When Na2CuSbS4 in I-42m is calculated with HSE06, the mean electron effective mass is 0.32 m_e.
When Al7P2As3Sb2 in R3m, rhombohedral is calculated with HSE06, the mean electron effective mass is 0.33 m_e.
When Na3Ag3Sb2 in R-3m, rhombohedral is calculated with r2SCAN (remark: doubtful), the mean electron effective mass is 0.19 m_e.
When MgZn3SeTe2S in Pm, monoclinic is calculated with LDA (remark: doubtful: the gap is so narrow that the bands may be inverted), the mean electron effective mass is 0.09 m_e.